r2SCAN+rVV10 run on C24H34O14 [P-1] finished: splitting of the top two valence bands = 0.01 eV